r2SCAN predicts that the O<sub>i</sub> defect in NiSi (nickel monosilicide) (Pnma, orthorhombic) (H<sub>2</sub>O and H<sub>2</sub> partial pressures of 1 bar each, compound formation neglected) (remark: not checked against measurements) has a common logarithm of the equilibrium O-to-host atom ratio in solid solution at 100 °C of -33.4, a common logarithm of the equilibrium O-to-host atom ratio in solid solution at 400 °C of -19.5 and a common logarithm of the equilibrium O-to-host atom ratio in solid solution at 800 °C of -12.8. PBEsol on rescaled r²SCAN geometries predicts that interstitial O in W2C (P-31m) (under 1 bar of O2, if no compound forms) (remark: not checked against measurements; beyond the dilute limit, so only a formal value) has a common logarithm of the equilibrium O-to-host atom ratio in solid solution at 100 °C of -1.2. RPBE on rescaled r²SCAN geometries gives interstitial O in Nb2N (P-31m) (under 1 bar of O2, if no compound forms) (remark: not checked against measurements; beyond the dilute limit, so only a formal value) a common logarithm of the equilibrium O-to-host atom ratio in solid solution at 100 °C of 19.6, a common logarithm of the equilibrium O-to-host atom ratio in solid solution at 400 °C of 8.5 and a common logarithm of the equilibrium O-to-host atom ratio in solid solution at 800 °C of 3.4. PBEsol on rescaled r²SCAN geometries gives the O<sub>i</sub> defect in Re (rhenium) (P6<sub>3</sub>/mmc, hexagonal) (P_O<sub>2</sub> = 1 bar, solid solution only, compounds not considered) (remark: the same calculation in r2SCAN missed its lab check on heats of solution) a common logarithm of the equilibrium O-to-host atom ratio in solid solution at 100 °C of -6.7, a common logarithm of the equilibrium O-to-host atom ratio in solid solution at 400 °C of -5.9 and a common logarithm of the equilibrium O-to-host atom ratio in solid solution at 800 °C of -5.4.